Calculated properties

- YAu/diamond(110) interface: r²SCAN interface energy 3.78 J/m²
- Y₃Ge₅/CdSe(0001̄) interface: r²SCAN interface energy -1.16 J/m²
- Ni₄B₃/GaAs(110) interface: r²SCAN interface energy 1.28 J/m²
- V3Pt on Si(110): r²SCAN interface energy 0.37 J/m²
- ScAg/AlN(0001) interface: r²SCAN interface energy 0.67 J/m²
- TiSi₂/InP(100) interface: r²SCAN interface energy 1.08 J/m²
- NiGe on SiGe(001): r²SCAN interface energy 1.16 J/m²
- Bi on c-BN(110): r²SCAN interface energy 3.20 J/m²